4H-silicon carbide, B replacing Si (B_Si), lowest-energy structure taken separately for each charge | DD-r2SCAN (remark: not checked against measurements) | relaxation volume (charge 0): -3.9 Å³ | slope of the formation energy with tensile biaxial strain in the (001) plane (charge 0): 92 meV/% | slope of the formation energy with tensile strain under uniaxial stress along [100] (charge 0, minimum over orientations): 24 meV/% | slope of the formation energy with tensile strain under uniaxial stress along [100] (charge 0, maximum over orientations): 62 meV/%
InGaZnO4 (P2/m), N on O's site next to W on In's site, with its cations ordered, in its lowest form at each charge | r²SCAN (remark: not checked against measurements) | relaxation volume (charge +1, Fermi level at the valence band top): 0.6 Å³ | relaxation volume (charge +1, Fermi level at the conduction band bottom): 3.8 Å³
MnP-type NiSi (Pnma), interstitial C, in the lowest form on its migration path | r²SCAN (remark: a rival form or path lies close; not checked against measurements) | relaxation volume: 9.4 Å³
fcc Ir (Fm-3m), Sn on Ir's site next to a vacancy of Ir, in the lowest form on its migration path | RPBE (remark: the same calculation in PBEsol missed its lab check) | relaxation volume: 0.0 Å³
GaN (gallium(III) nitride), Si-H pair (Si_Ga–Hᵢ), lowest-energy structure taken separately for each charge | DD-r2SCAN (remark: the pair may not be bound; not checked against measurements) | relaxation volume (charge +2, Fermi level at the valence band top): 2.6 Å³ | relaxation volume (charge +2, Fermi level at the conduction band bottom): 14.7 Å³ | slope of the formation energy with tensile biaxial strain in the (001) plane (charge +2, Fermi level at the valence band top): -69 meV/% | slope of the formation energy with tensile strain under uniaxial stress along [100] (charge +2, Fermi level at the valence band top, minimum over orientations): -26 meV/% | slope of the formation energy with tensile strain under uniaxial stress along [100] (charge +2, Fermi level at the valence band top, maximum over orientations): -19 meV/%
B2 RuAl (Pm-3m), Cd on Ru's site | r²SCAN (remark: not checked against measurements) | relaxation volume: 6.4 Å³ | slope of the formation energy with tensile biaxial strain in the (001) plane: -94 meV/% | slope of the formation energy with tensile strain under uniaxial stress along [100]: -32 meV/%
Ru (ruthenium metal) (P6₃/mmc), interstitial Br (Brᵢ) diffusion, highest TS for 3D diffusion, Br coordination: 5 Ru, off-lattice host Ru | r²SCAN (remark: rough, from a coarse k-mesh) | relaxation volume: 27.5 Å³
monoclinic hafnia (P2₁/c), W-H pair (W_Hf–Hᵢ), lowest-energy structure taken separately for each charge | r²SCAN (remark: not checked against measurements) | relaxation volume (charge +1, Fermi level at the valence band top): -1.6 Å³ | relaxation volume (charge +1, Fermi level at the conduction band bottom): -0.8 Å³
Ta (Im-3m), off-center F on Ta's site | r²SCAN | relaxation volume (216-site supercell): -3.2 Å³ | distance from the defect atom to the nearest Ta atom: 2.22 Å | displacement of the F defect atom from the center of its site: 1.30 Å | Bader charge of the F defect atom: -0.85 e
AlN (aluminum nitride), C replacing Al (C_Al), lowest-energy structure taken separately for each charge | r²SCAN (remark: not checked against measurements) | relaxation volume (charge -1, Fermi level at the valence band top): -5.0 Å³ | relaxation volume (charge -1, Fermi level at the conduction band bottom): -11.7 Å³ | slope of the formation energy with tensile biaxial strain in the (001) plane (charge -1, Fermi level at the valence band top): -25 meV/% | slope of the formation energy with tensile strain under uniaxial stress along [100] (charge -1, Fermi level at the valence band top, minimum over orientations): -55 meV/% | slope of the formation energy with tensile strain under uniaxial stress along [100] (charge -1, Fermi level at the valence band top, maximum over orientations): 84 meV/%
zinc blende SiGe (F-43m), B-vacancy pair (B_Ge–Va_Si), ordered phase of the alloy, minimum-energy defect configuration at each q | HSE06 (remark: the spin is unsure; not checked against measurements) | relaxation volume (charge -1, Fermi level at the valence band top): -23.3 Å³ | relaxation volume (charge -1, Fermi level at the conduction band bottom): -20.5 Å³ | slope of the formation energy with tensile biaxial strain in the (001) plane (charge -1, Fermi level at the valence band top): 160 meV/% | slope of the formation energy with tensile strain under uniaxial stress along [110] (charge -1, Fermi level at the valence band top, minimum over orientations): 50 meV/% | slope of the formation energy with tensile strain under uniaxial stress along [110] (charge -1, Fermi level at the valence band top, maximum over orientations): 104 meV/%
α-aluminum oxide, N-N pair (N_O–N_O), lowest-energy structure taken separately for each charge | r²SCAN (remark: not checked against measurements) | relaxation volume (charge 0): 4.0 Å³ | slope of the formation energy with tensile biaxial strain in the (001) plane (charge 0): -173 meV/% | slope of the formation energy with tensile strain under uniaxial stress along [100] (charge 0, minimum over orientations): -88 meV/% | slope of the formation energy with tensile strain under uniaxial stress along [100] (charge 0, maximum over orientations): -26 meV/%
cubic boron arsenide (F-43m), C-H pair (C_As–Hᵢ), lowest-energy structure taken separately for each charge | HSE06 (remark: not checked against measurements) | relaxation volume (charge 0): -8.5 Å³ | slope of the formation energy with tensile biaxial strain in the (001) plane (charge 0): 118 meV/% | slope of the formation energy with tensile strain under uniaxial stress along [110] (charge 0, minimum over orientations): 14 meV/% | slope of the formation energy with tensile strain under uniaxial stress along [110] (charge 0, maximum over orientations): 102 meV/%
β-gallium(III) oxide, Pd interstitial (Pdᵢ), at the energy minimum of the migration path | PBEsol (remark: not checked against measurements) | relaxation volume (charge 0): 17.4 Å³
InP (indium(III) phosphide), H interstitial (Hᵢ), lowest-energy structure taken separately for each charge | r²SCAN | relaxation volume (charge +1, Fermi level at the valence band top): 14.1 Å³ | relaxation volume (charge +1, Fermi level at the conduction band bottom): 27.8 Å³ | slope of the formation energy with tensile biaxial strain in the (001) plane (charge +1, Fermi level at the valence band top): -55 meV/% | slope of the formation energy with tensile strain under uniaxial stress along [110] (charge +1, Fermi level at the valence band top, minimum over orientations): -37 meV/% | slope of the formation energy with tensile strain under uniaxial stress along [110] (charge +1, Fermi level at the valence band top, maximum over orientations): -18 meV/%
bixbyite indium(III) oxide (Ia-3), Ni replacing In (Ni_In), lowest-energy structure taken separately for each charge | HSE06 (remark: not checked against measurements) | relaxation volume (charge -1, Fermi level at the valence band top): -4.7 Å³ | relaxation volume (charge -1, Fermi level at the conduction band bottom): -10.7 Å³
cubic O3Y2 (Ia-3), substitutional Mn impurity at the Y site, lowest formation energy configuration for each q | DD-r2SCAN (remark: not checked against measurements) | relaxation volume (charge 0): -11.3 Å³
Rh (Fm-3m), Zn on Rh's site next to a vacancy of Rh, in the lowest form on its migration path | PBEsol (remark: a rival form or path lies close; this method missed its lab check) | relaxation volume: -4.6 Å³
rock salt zirconium mononitride (Fm-3m), Sb replacing Zr (Sb_Zr) | PBEsol (remark: not checked against measurements) | relaxation volume: 5.3 Å³ | slope of the formation energy with tensile biaxial strain in the (001) plane: -144 meV/% | slope of the formation energy with tensile strain under uniaxial stress along [100]: -60 meV/%
ZnO (zinc(II) oxide), vacancy-H pair (Va_Zn–Hᵢ), lowest-energy structure taken separately for each charge | DD-r2SCAN (remark: not checked against measurements) | relaxation volume (charge +1, Fermi level at the valence band top): 5.8 Å³ | relaxation volume (charge +1, Fermi level at the conduction band bottom): 8.2 Å³ | slope of the formation energy with tensile biaxial strain in the (001) plane (charge +1, Fermi level at the valence band top): -96 meV/% | slope of the formation energy with tensile strain under uniaxial stress along [100] (charge +1, Fermi level at the valence band top, minimum over orientations): -27 meV/% | slope of the formation energy with tensile strain under uniaxial stress along [100] (charge +1, Fermi level at the valence band top, maximum over orientations): -24 meV/%
β-silicon nitride (P6₃/m), Si-H pair (Si_N–Hᵢ), lowest-energy structure taken separately for each charge | DD-r2SCAN (remark: the pair may not be bound; not checked against measurements) | relaxation volume (charge +2, Fermi level at the valence band top): 17.9 Å³ | relaxation volume (charge +2, Fermi level at the conduction band bottom): 22.4 Å³ | slope of the formation energy with tensile biaxial strain in the (001) plane (charge +2, Fermi level at the valence band top): -772 meV/% | slope of the formation energy with tensile strain under uniaxial stress along [100] (charge +2, Fermi level at the valence band top): -222 meV/%
WSi₂ (tungsten disilicide) (I4/mmm), boron trapped by the silicon vacancy, B coordinated by 5 Si and 5 W | r²SCAN (remark: rough, from a coarse k-mesh) | relaxation volume: -4.9 Å³
anatase TiO2 (I41/amd), Mg on Ti's site next to N on O's site, in its lowest form at each charge | HSE06 (remark: the pair may not be bound; not checked against measurements) | relaxation volume (charge -3, Fermi level at the valence band top): 7.2 Å³ | relaxation volume (charge -3, Fermi level at the conduction band bottom): 7.8 Å³ | slope of the formation energy with tensile biaxial strain in the (001) plane (charge -3, Fermi level at the valence band top): -283 meV/% | slope of the formation energy with tensile strain under uniaxial stress along [100] (charge -3, Fermi level at the valence band top, minimum over orientations): -131 meV/% | slope of the formation energy with tensile strain under uniaxial stress along [100] (charge -3, Fermi level at the valence band top, maximum over orientations): -93 meV/%
alpha-quartz silicon dioxide (P3₂21), Y replacing Si (Y_Si), lowest-energy structure taken separately for each charge | HSEsol (remark: not checked against measurements) | relaxation volume (charge -1, Fermi level at the valence band top): 32.5 Å³ | relaxation volume (charge -1, Fermi level at the conduction band bottom): 15.8 Å³ | slope of the formation energy with tensile biaxial strain in the (001) plane (charge -1, Fermi level at the valence band top): -127 meV/% | slope of the formation energy with tensile strain under uniaxial stress along [100] (charge -1, Fermi level at the valence band top, minimum over orientations): -95 meV/% | slope of the formation energy with tensile strain under uniaxial stress along [100] (charge -1, Fermi level at the valence band top, maximum over orientations): 21 meV/%